Simulation summary

Within r²SCAN+rVV10, Cu2GeSe3(010) on an AlSb(110) substrate is found to have an interface separation energy of 0.81 J/m2, a shortest interfacial contact distance of 2.37 Å and an interfacial dipole of 0.55 eV.
I4/mmm NbPd3(001) on I-4 ZnAl2Se4(100) was studied in r²SCAN+rVV10 (remark: this method failed a lab check: work of separation), where its interface separation energy equals 1.90 J/m2.